First-principles data

r²SCAN shifted to the HSE06 gap predicts that Al3BC [P63/mmc] has a n_⊥c (λ = 589 nm) of 3.32 and a refractive index along the c axis at 589 nm of 3.98.

r²SCAN+rVV10 shifted to the HSE06 gap predicts that PtTeCl2 [P21/m] has a refractive index along the c axis at 589 nm of 2.84, a refractive index n_b at 589 nm of 3.52 and an index of refraction for 589 nm light polarized perpendicular to the bc-plane of 3.63.

r²SCAN shifted to the HSE06 gap predicts that Lu2SrO4 [Cmcm] has an index of refraction for a-polarized light (589 nm) of 1.99, a refractive index n_b at 589 nm of 1.97 and a refractive index along the c axis at 589 nm of 1.93.

r²SCAN shifted to the HSE06 gap predicts that Ba2O2H2ICl [P3m1] has a n_⊥c (λ = 589 nm) of 1.76 and a refractive index along the c axis at 589 nm of 1.79.

r²SCAN shifted to the HSE06 gap gives AcY2Na3S6 [C2/m] a n(589 nm, E ⊥ ab) of 2.19, a refractive index n_b at 589 nm of 2.31 and an index of refraction for a-polarized light (589 nm) of 2.31.

r²SCAN+rVV10 shifted to the HSE06 gap predicts that CrPS3 [Pnma] has an index of refraction for a-polarized light (589 nm) of 3.25, a refractive index n_b at 589 nm of 3.49 and a refractive index along the c axis at 589 nm of 3.15.

r²SCAN+rVV10 shifted to the HSE06 gap predicts that CsSrNpCl6 [P-31c] has a n_⊥c (λ = 589 nm) of 1.62 and a refractive index along the c axis at 589 nm of 1.59.

r²SCAN+U shifted to the HSE06 gap gives CrPdAgO4 [Imma] an index of refraction for a-polarized light (589 nm) of 4.07, a refractive index n_b at 589 nm of 3.61 and a refractive index along the c axis at 589 nm of 4.04.

r²SCAN+U shifted to the HSE06 gap predicts that VMgF6 [C2] has a 589 nm refractive index along an indicatrix axis inclined at 25° to a of 1.58, a refractive index n_b at 589 nm of 1.60 and a principal index of refraction at λ = 589 nm with vibration direction 24° from c of 1.62.

r²SCAN shifted to the HSE06 gap gives AuAc3O6 [P2/m] a 589 nm refractive index along an indicatrix axis inclined at 42° to a of 2.00, a principal index of refraction at λ = 589 nm with vibration direction 28° from c of 2.21 and a refractive index n_b at 589 nm of 2.23.

r²SCAN+rVV10 shifted to the HSE06 gap gives PaTbSr2P4 [P2/m] a n(589 nm, E ⊥ ab) of 3.22, a refractive index n_b at 589 nm of 3.65 and an index of refraction for a-polarized light (589 nm) of 3.81.

r²SCAN+rVV10 shifted to the HSE06 gap predicts that BiTm2Na3Se6 [C2/m] has a n(589 nm, E ⊥ ab) of 2.64, a refractive index n_b at 589 nm of 2.87 and an index of refraction for a-polarized light (589 nm) of 2.87.